First-principles data

r2SCAN predicts that a (130) slab of Mo2Nb7 (space group Immm, orthorhombic) has a work function Φ of 3.77 eV.
r2SCAN predicts that the (10-1) surface of Hf5TaC6 (space group C2/m) has a work function Φ of 3.72 eV.
r2SCAN gives the (061) surface of Mn3Al2B2 (space group Cmmm) a work function Φ of 4.59 eV.
PBEsol predicts that a (11-23) slab of Ni3C (space group R-3c, rhombohedral) (spin polarisation off) has a work function Φ of 5.17 eV.
r2SCAN gives the (100) surface of Mo3Os2C (space group P4132) a work function Φ of 4.52 eV.
r2SCAN+rVV10 gives a (113) slab of AsTeSe3 (space group P21/m, monoclinic) a work function Φ of 4.93 eV.
r2SCAN predicts that a (10-12) slab of Cd2Dy (space group P6/mmm, hexagonal) has a work function Φ of 3.43 eV.
r2SCAN gives a (105) slab of Co2YB2 (space group I4/mmm, tetragonal) (spin polarisation off) a work function Φ of 3.30 eV.